DFT results

Crystal & Symmetry & System & lab value & Method & Remark & Result \\
\hline
Ba4ZnO & P4/nmm & (110) surface & - & PET-MAD, on structures that it relaxed and DFT didn't & on (110), N next to Ba, H to O & energy of NH3's fragments side by side by a learned potential, which relaxed the structures -0.35 eV \\
Li$_{12}$O$_4$ICl$_3$ & Im$\bar{3}$m & ion: Li, by: vacancy, directions: 3 & - & a search for hops corrected in HSE06 (with a learned potential, which alone relaxed some or all structures) & - & migration barrier for Li by vacancies in all three directions, by HSE06 0.26 eV \\
Cu$_2$YLaO$_2$Se$_2$(1 0 2) & P4mm & - & - & r2SCAN & - & surface energy 0.64 J/m² \\
Zn$_2$Cd$_9$Hg$_9$Te$_4$S$_{16}$ & P2 & - & - & r²SCAN+rVV10 & - & volume 26.2 Å³ per atom \\
As$_2$S$_9$(0001) & R32 & - & - & r²SCAN+rVV10 & - & ionization potential 6.23 eV \\
H3P7O9 & P1 & - & - & r2SCAN & - & density 1.63 g/cm³; cohesive energy 4.40 eV/atom \\
CrMoO4 & P-421m & - & - & r²SCAN+U & - & shear modulus 116 GPa; Young's modulus 298 GPa \\
Mo$_3$WN$_4$(0 1 0) & Cmc2$_1$ & - & - & r2SCAN & - & surface energy 2.43 J/m² \\
TlV4Se6S2 & Cm & (001) surface, another cut & - & r2SCAN & - & surface energy 0.12 J/m² \\
gadolinium monoxide & R$\bar{3}$m & - & - & r²SCAN+rVV10 & - & density 7.64 g/cm³; energy above competing phases 75 meV/atom; cohesive energy 6.64 eV/atom \\
bismuth dioxide(2 0 $\bar{1}$) & C2/c & - & - & r2SCAN & - & surface energy 0.88 J/m² \\
cesium graphite & P6/mmm & - & - & r²SCAN+rVV10 & - & net magnetic moment 0.00 μB per atom \\
Ti$_9$Hf$_3$K$_4$N$_{16}$ & P4mm & - & - & r2SCAN & - & net magnetic moment 0.00 μB per atom \\
Ba4Hf3Nb4O15 & P4/mmm & - & - & r2SCAN & - & computed band gap 0.00 eV \\
GeAsS3Cl & C2/m & (001) surface & - & HSE06, as a correction to r²SCAN+rVV10 & - & ionisation energy by HSE06 at the most stable face 6.89 eV; electron affinity by HSE06 3.98 eV \\
ScCuSn & P63mc & - & - & HSE06 & - & computed band gap 0.00 eV \\
Bi$_4$AlMn$_4$ & I4/m & element: Cu & - & r2SCAN & - & mean binding energy of Cu in the voids -0.31 eV; swelling on filling with Cu 17.8 %; Cu atoms taken up per formula unit 4; energy above rivals once filled with Cu 206 meV per atom \\
B1 zirconium carbide & - & - & density = 6.6 g/cm³ (cubic, 293 K), cohesive energy = 1530 kJ/mol (B1) & r2SCAN & - & density 6.55 g/cm³; energy above competing phases -64 meV/atom; cohesive energy 7.65 eV/atom; states at Fermi level 0.13 per eV per atom \\
K2Ag3In & Pmma & (011) surface & - & r2SCAN & - & surface energy 0.41 J/m² \\
AuInO2 & R-3m & - & - & r²SCANh & - & computed band gap 1.00 eV \\
Sc$_2$Cu$_2$O$_5$(0 1 0) & Pna2$_1$ & - & - & r²SCAN+U+rVV10 & - & surface energy 1.46 J/m² \\
Sn$_7$Cs$_8$PoI$_8$O$_{48}$ & C2 & - & - & r²SCANh & - & formation energy -1.05 eV per atom \\
PtScP(30$\bar{3}$2) & P$\bar{6}$2m & - & - & r2SCAN & - & work function 4.16 eV \\
HgCu$_2$SiTe$_3$S(1 1 $\bar{2}$) & Cm & - & - & HSE06, as a correction to r²SCAN+rVV10 & - & ionisation energy by HSE06 5.18 eV; electron affinity by HSE06 at the most stable face 4.28 eV \\
Sb$_3$AsI$_{12}$Br$_8$Cl$_{24}$ & P1 & - & - & HSE06 & - & computed band gap 1.82 eV \\
Zn5Ge4Ta2O18 & R-3 & - & - & r²SCANh & - & computed band gap 4.77 eV \\
lead palladium oxide(1 0 0) & Imma & - & - & r2SCAN & - & adsorption energy of whole H2 in r2SCAN -0.07 eV \\
Al$_4$Ga$_2$In$_3$As$_9$ & Imm2 & - & - & the study of doping limits (r²SCAN, against HSE06's band edges) & - & p-type doping limit above the valence-band top -0.44 eV; n-type doping limit below the conduction-band bottom -0.38 eV \\
Ta5S2 & I4/mmm & - & - & optB88-vdW & - & formation energy -0.54 eV per atom \\
IrSiSe & P2$_1$/c & - & - & r2SCAN & - & shear modulus 95 GPa; Young's modulus 238 GPa \\
Hg$_9$Sr$_3$TeS$_{11}$ & P1 & point defect Vac$_{\mathrm{S}}$ & - & the study of a defect in HSE06 (with r²SCAN+rVV10's lattice and size correction) & - & defect's acceptor level by HSE06, above the valence-band top 1.71 eV; distance of the anion vacancy's deepest level from a band edge, by HSE06 0.43 eV; defect's donor level by HSE06, below the conduction-band bottom 1.78 eV \\
SnHg$_2$Ag$_2$NbZr$_{14}$(1 0 0) & P4$_2$/m & - & - & r²SCAN+rVV10 & - & surface energy 2.06 J/m² \\